First-principles data

gas-phase ion-pair formation e⁻ + SiCl4(NHMe2) → SiCl4⁻ + HNMe2⁺ + e⁻ / PBE0-D3(BJ)//ωB97X-D3(BJ) (remark: not checked against measurements) / 0 K thermochemical threshold energy: 7.45 eV
monoclinic O2Zr, manganese interstitial / r2SCAN with HSE06 band edges (remark: a lower state may be missing; less sure for a partly filled d or f shell; the host's gap may be too narrow) / (3+/2+) level relative to the valence band maximum: 2.29 eV / (3+/2+) level's depth below the conduction band minimum: 2.92 eV / (2+/+) level relative to the valence band maximum: 3.93 eV / (2+/+) level's depth below the conduction band minimum: 1.28 eV / (+/−) level relative to the valence band maximum: 4.44 eV / (+/−) level's depth below the conduction band minimum: 0.76 eV
the reaction SiClF2* → SiClF* + F* on Ni/Si-terminated NiSi(111) / harmonic transition-state theory on rev-vdW-DF2 (remark: this method missed its lab check on barriers) / lg(k_fwd/s⁻¹) at 200 °C: 5.9 / lg(k_fwd/s⁻¹) at 300 °C: 7.0 / lg(k_fwd/s⁻¹) at 400 °C: 7.9 / lg(k_rev/s⁻¹) at 300 °C, site-normalised, unit coverages: 3.9
monoclinic HfO4Zr [Pc, #7], missing hafnium atom, polar orthorhombic phase, Hf and Zr in alternate (001) planes, charge -1, spin 1/2, about C1 symmetry, nucleus: Zr with 7 O at 2.04 to 2.29 Å, 5.12 Å from the atom with the most spin / HSE (remark: the state is in doubt) / net spin within the atom's Voronoi cell: 0.000 electrons
Al0.67Sc0.33N in the NaCl (B1) structure containing 33.3% gallium on the metal sites, stress-free, one quasi-random Sc16Al16Ga16N48 cell / r²SCAN (remark: the same calculation in r2SCAN+rVV10 missed its lab check) / energy relative to the wurtzite phase: 289.4 meV per formula unit
hydrogenated amorphous Si network (H12Si108) in which 10% of the atoms are H, reaction Si-Si + H2 → Si-H + H-Si of one molecule with one Si-Si bond, at one 2.33 Å bond picked as typical, with the attacked Si bonded to 4 Si, and the leaving Si to 4 Si at angles of 89°, 111° and 134° to the bond / r2SCAN+rVV10 (remark: this method missed its lab check on reaction energies; a learned potential made the glass; some cells of the glass have a lower form) / Δ_rE relative to the infinitely separated molecule and glass, negative if exoergic: 0.95 eV
gas-phase reaction [TiMe4]2 → 2 TiMe4 / ωB97M(2)//PBE0-D3(BJ) (remark: not checked against measurements) / enthalpy of dissociation at 298 K: 25.8 kJ/mol
aqueous conversion of [In(C8H5O4)(OH)(H2O)4]⁺ (octahedral, singlet, ligand bound by 1 carboxyl O, protonated at carboxyl O) to [In(C8H4O4)(H2O)5]⁺ (pentagonal bipyramidal, singlet, ligand bound by 2 carboxyl O), balanced by liquid water; ligand, in any protonation state: phthalate / PBE0-D3(BJ)/SMD//B3LYP-D4 with no outer waters (remark: not checked against measurements) / standard free energy change ΔG° at 25 °C: 11.4 kJ/mol
cubic Si [Fd-3m, #227], (111) cleavage with Bi replacing Si atoms at the fracture plane, 1.95 Bi per nm² or 1 per 4 primitive cells of the plane, neutral cell, cut between atomic planes 2.36 Å apart / r²SCAN / cohesive stress at a rigid separation of 0.25 Å: 14.8 GPa / cohesive stress at a rigid separation of 0.45 Å: 18.3 GPa / cohesive stress at a rigid separation of 0.56 Å: 18.6 GPa / cohesive stress at a rigid separation of 0.65 Å: 18.4 GPa / cohesive stress at a rigid separation of 0.9 Å: 16.7 GPa / cohesive stress at a rigid separation of 1.4 Å: 11.5 GPa
methylated amorphous SiO2 (a model of SiOCH), with 2.8 Si-CH3 and 1.4 OH per nm², reaction [C4H11O3Si]* + Ru(tmm)(CO)3 → [C4H11O3Si]Ru(tmm)(CO)2* + CO (Ru(tmm)(CO)3 = tricarbonyl(trimethylenemethane)ruthenium) at a full inhibitor layer of butyltrihydroxysilane (bound by Si(nBu)(OH)3 → SiC4H11O3* + H*; 2.8 per nm²), 1.45 nm² cell, gas at 10 Pa / transition-state theory on rev-vdW-DF2//r2SCAN+rVV10 (remark: not checked against measurements; an unconfirmed saddle; one patch of a glass that a learned potential made; the slab may have a lower form; with estimated vibrations) / log10 of the net rate per site in s⁻¹ at 150 °C, ignoring competing reactions: -17.3 / log10 of the net rate per site in s⁻¹ at 250 °C, ignoring competing reactions: -14.1 / log10 of the net rate per site in s⁻¹ at 350 °C, ignoring competing reactions: -11.9
the reaction Al(C2H5)F* → AlF* + C2H5* on Al-terminated Al3Ti(110) / harmonic transition-state theory on rev-vdW-DF2 (remark: this method missed its lab check on barriers) / lg(k_fwd/s⁻¹) at 200 °C: 7.6 / lg(k_fwd/s⁻¹) at 300 °C: 8.5 / lg(k_fwd/s⁻¹) at 400 °C: 9.2 / lg(k_rev/s⁻¹) at 300 °C, site-normalised, unit coverages: 12.8
a-Si3N4 with 4.3 NH2/nm² and 4.3 NH/nm², reaction N-H* + Hf(MeCp)2Me2 → N-Hf(MeCp)2Me* + CH4 (Hf(MeCp)2Me2 = dimethylbis(methylcyclopentadienyl)hafnium) at a full inhibitor layer of acetic acid (bound by AcOH + NH2* → C2H3O2* + NH3; 4.3 per nm²), less one molecule per cell,, 1.16 nm² cell / HSE06-D3(BJ)//r2SCAN+rVV10 (remark: not checked against measurements; crowded by its periodic images; its edge-sharing tetrahedra may be unusually reactive; one patch of a glass that a learned potential made; the slab has a lower form) / E_TS − E_IS, with the adsorbed state as initial state (IS): 1.93 eV